the fcc Cu Σ7(111) twist GB with a solute Pd atom (solute coverage of one atom per 1.16 nm²) was studied in GGA-PBEsol (remark: the same calculation in r2SCAN missed its lab check), where its segregation energy from a substitutional site in bulk Cu (negative if bound) (most stable site) equals -0.01 eV. Os at the coincidence interface of Cu(111) with β-Si3N4(0001) (most stable interstitial site, one solute atom per 0.50 nm², matched at 9:1 surface cells, rotated by 0°, Si3N4 strained by -0.3% and -0.3%) was studied in r²SCAN (remark: not checked against measurements; an idealized interface, with no sites tried inside the Si3N4), where its segregation energy from a substitutional site in bulk Cu (negative if bound) equals 0.91 eV. Within rev-vdW-DF2, Ti impurity at the coincidence-matched Cu(111)/bilayer-graphene heterointerface (solute coverage of one atom per 0.66 nm², surface unit cells matched 12:13, relative rotation 16.1°, -1.5% and -1.5% strain on graphene) (remark: not checked against measurements; an idealized interface, with no sites tried inside the graphene) is found to have a segregation energy from a substitutional site in bulk Cu (negative if bound) (most stable site) of 0.04 eV. Within GGA-PBEsol, Zn segregated to the coincidence interface between Cu(111) and N-terminated wurtzite AlN(000-1) (areal solute density 1/0.72 nm⁻², commensurate 13:9 surface cells, θ = 13.9°, ε(AlN) = -2.2%, -2.2%) (remark: not checked against measurements; an idealized interface, with no sites tried inside the AlN; the cell's two interfaces act on each other across the thin layer) is found to have a segregation energy from a substitutional site in bulk Cu (negative if bound) (most stable site) of -0.52 eV. vanadium at the coincidence-lattice interface of copper (111) with the tantalum-terminated (0001) face of WC-type TaN (most stable interstitial site that displaces no host atom, one solute atom per 0.66 nm², matched at 4:3 surface cells, rotated by 30°, TaN strained by -0.6% and -0.6%) was studied in r²SCAN (remark: not checked against measurements; an idealized interface, with no sites tried inside the TaN), where its segregation energy from a substitutional site in bulk Cu (negative if bound) equals 0.83 eV.